DFT results

When the Hf<sub>Sn</sub>[0] defect in HfSn<sub>2</sub>Se<sub>6</sub> in C2/m (27-atom simulation cell) is calculated with PBE+D3(BJ), the mean outward displacement of first-shell atoms from the defect site is -0.045 angstrom and the maximum host-atom displacement Δr<sub>max</sub> is 0.100 angstrom.